DFT results

Q: What does PBEsol, for the best-conducting or the mean polarisation give for BaRe2P2 in I4/mmm (wavelength: 532, thickness: 10)?
A: The lowest plasmon energy for the electric field along the most conductive direction or averaged over directions is 17.22 eV.